DFT results

KAu3S2 (#164) | r²SCAN | magnetic moment: 0.00 μB per atom
LaAcN2 (#7) | r²SCAN+rVV10 | density: 8.21 g/cm³ | energy above competing phases: 1 meV/atom | cohesive energy: 5.89 eV/atom
Gd2TaSnC2 (#194) | r²SCAN | bulk modulus: 124 GPa
DyCo2Ga (#51) | r²SCAN (remark: 4f moments left out; the magnetic order is undecided) | magnetic moment: 0.00 μB per atom